Computed values

r2SCAN+rVV10 gives PbHfO$_{3}$ in its perovskite form (relaxed to zero stress, R3c symmetry) (remark: not checked against measurements) a mean bond distance around Pb of 2.649 angstrom, a minimum first-shell bond length R$_{min}$ of Pb of 2.543 angstrom, an effective co-ordination number of lead of 7, a maximum Pb displacement from the ideal position of 0.44 angstrom, a mean bond distance around Hf of 2.079 angstrom and a minimum first-shell bond length R$_{min}$ of Hf of 2.040 angstrom.

r2SCAN+rVV10 gives hexagonal PbTiO$_{3}$ with 4H stacking (stress-free, space group Cmc21) (remark: not checked against measurements; functionals give different forms of the 4H hexagonal cell; the 4H hexagonal cell's phonons weren't tested) a mean bond distance around Pb of 2.558 angstrom, an effective co-ordination number of lead of 6.1, a mean bond distance around Ti of 1.905 angstrom and an effective co-ordination number of titanium of 4.8.

r2SCAN+rVV10 gives brookite TiO2 with 1 Pb for Ti and 1 O vacancy in 8 formula units (lowest arrangement found, stress-free, space group P1) (remark: not checked against measurements; the brookite cell is partly reconstructed; the brookite cell's phonons weren't tested) a mean bond distance around Pb of 2.439 angstrom, an effective co-ordination number of lead of 4.9, a mean bond distance around Ti of 1.904 angstrom and an effective co-ordination number of titanium of 4.9.

r2SCAN+rVV10 predicts that PbZrO$_{3}$ in its perovskite form (relaxed to zero stress, R3c symmetry) (remark: not checked against measurements) has a mean bond distance around Pb of 2.610 angstrom, a minimum first-shell bond length R$_{min}$ of Pb of 2.506 angstrom, an effective co-ordination number of lead of 6.4, a maximum Pb displacement from the ideal position of 0.51 angstrom, a mean bond distance around Zr of 2.095 angstrom and a minimum first-shell bond length R$_{min}$ of Zr of 2.044 angstrom.